First-principles data

the reaction N2* → 2 N* on Rh(111) precovered with 9.9 O per nm², 1.01 nm² cell | optB88-vdW//rev-vdW-DF2 (remark: not checked against measurements; the layer rearranges into a higher form than its reference, and a lower one may exist; the search may have missed a lower arrangement of the layer) | reaction energy for separately adsorbed reactants and products: 2.61 eV
otherwise Cl-passivated Ge(001)-2×1 surface, reaction BH3(g) → BH2* + H* (dissociative adsorption) at the two atoms of one dimer (bare Ge and bare Ge), 2.56 nm² cell | rev-vdW-DF2//r2SCAN+rVV10 (remark: not checked against measurements; other bonds change too) | E(product) − E(separated reactants): -1.34 eV
PtSi(011) surface step from Si2H6* + F* to SiH3SiH2* + HF* (terminating layer Si, crystal axes b < a < c) | r2SCAN+rVV10//rev-vdW-DF2 (remark: not checked against measurements) | reaction energy for separately adsorbed reactants and products: 0.88 eV
dried amorphous SiO2 surface exposing strained Si sites (free OH density 1.4 nm⁻²), reaction O-H* + GeH4 → O-GeH3* + H2, 1.45 nm² cell | ωB97M-V//r2SCAN+rVV10 (remark: not checked against measurements; one patch of a glass that a learned potential made; the slab has a lower form) | reaction energy from the separated reactants to the adsorbed products: -0.41 eV | net reaction energy with reactants and products at infinite separation: -0.36 eV | desorption energy of the gaseous by-product: 0.05 eV